DFT results

Within r2SCAN+rVV10, alpha-Sr2CrO4 is found to have a ρ_calc of 5.43 g/cm^3, an energy relative to the most stable decomposition products of -19 meV per atom, a cohesive energy of the solid of 5.60 eV/atom and a total density of states (TDOS) at EF of 0.22 per eV per atom.
Within r2SCAN+rVV10, Ba2Mn2Sb2O (space group P63/mmc) is found to have a maximum local magnetic moment of 3.67 μ_B, a saturation magnetization of 0.00 T and an energy of the lowest non-ferromagnetic order relative to the ferromagnetic state of -106 meV per magnetic atom.
TlGeBr3 (space group Pnma) was studied in HSE06, where its calculated band gap equals 1.5 eV.
CoH (space group Fm-3m) (double counting: fixed, kelvin: 600) was studied in PBEsol+DMFT at 600 K with a fixed double counting, where its magnetic-ion character at the poorer band edge in DMFT, set to 0 if gapless or if a wide band determines the gap equals 0.0 % and its DMFT average long-lived local moment per Co atom equals 1.3 μ_B.